With TPSS, we obtain for monoclinic TiV<sub>3</sub>Mo<sub>2</sub>Ru<sub>2</sub>N<sub>4</sub> (C2) (remark: doubtful: it includes the strain energy of another functional's geometry) an energy relative to the composition-weighted average of Ti<sub>2</sub>MoRuN<sub>2</sub> and V<sub>2</sub>MoRuN<sub>2</sub> in their Imm2 forms of 7.012 meV/atom.